Simulation summary

According to DFT (r2SCAN), the Ga_Zn–Zn_Ga pair in IGZO in P2/m, No. 10 (with its cations ordered, net spin 1 μB at charge +1 and 0 μB at charge 0, in a metastable form at charge 0) (remark: one charge would lose its carrier to a band; such values missed their lab check) has an effective mode energy in charge state +1, one-dimensional +1/0 configuration coordinate of 28 meV, a lattice relaxation energy in charge state 0, starting from the relaxed structure of charge state +1 of 0.41 eV, a Huang-Rhys parameter for charge state 0, from the relaxed geometry of charge state +1 of 7.9, an effective mode energy in charge state 0, one-dimensional +1/0 configuration coordinate of 34 meV and a spectral width of the emission at T = 0 K (e⁻ capture, initial q = +1) of 0.37 eV.